When MgTa4C5 (I4/mmm) is calculated with r2SCAN, the volume is 11 Å³ per atom.